Computed values

Formula & Space group & Case & Functional & Remark & Result \\
\hline
RbCuMnTe$_2$ & No. 119 & uniaxial [001] strain of -1.2% & hybrid DFT (HSE06) & - & highest spin moment of any atom 4.448 Bohr magnetons; energy relative to the unstrained structure 0.474 meV per atom; uniaxial stress (tension positive) -0.357 GPa \\
H6VO3F3 & R3m & at 1.5 GPa & r2SCANh & - & calculated band-gap energy 2.75 eV \\
Sc$_3$C$_2$ & No. 166 & at 10 GPa & DFT (PBEsol) & - & average DOS within approximately ±0.2 eV of the Fermi level 0.494 states/eV per atom \\
Fe$_3$Zn & No. 71 & - & MACE-MPA-0 (machine-learned potential) & - & Debye temperature from elastic wave velocities 391.2 K \\
InLaAu$_2$Zn$_2$ & No. 12 & - & hybrid DFT (HSE06) & - & mean atomic volume 21.2 Å³ per atom \\
BaCa$_3$S$_4$ & No. 123 & - & DFT (PBEsol) & doubtful & directional harmonic mean hole mass ⟨1/m$_h$*⟩⁻¹ 0.625 m0 \\
Sr2OTe & P4/nmm & at 6 GPa & MGGAC & - & electron effective mass 0.34 m0 \\
tetragonal SZO & No. 140 & at 3 GPa & DFT (PBEsol) & - & electron effective mass 0.69 m0 \\